Simulation summary

- Al2Ba (Fd-3m), neutral C at an interstitial site, 24-atom cell: r2SCAN+D3(BJ) density of states within about 0.4 eV of the Fermi level 0.403 states/eV per atom
- ZrTiCN (P4mm), vanadium substitutional on Zr (next to 5 C and 1 N), 12.5% V: DFT (PBEsol) density of states within about 0.4 eV of the Fermi level 0.291 states/eV per atom